- CrSbSe in P213: PBE magnetic moment 1.00 μB per atom
- Cr1 O8 Rb1 Se2 in P-3: r2SCAN magnetic moment 0.00 μB per atom
- Gd1 Pt4 Rb1 in F-43m: r2SCAN magnetic moment 1.22 μB per atom
- Cl3 O9 P5 in Cm: r2SCAN+D4 magnetic moment 0.00 μB per atom